Computed values

With DFT-r2SCAN, we obtain for Zr5CuGe3 (space group P63/mcm) a net spin moment of 0.00 μB/atom.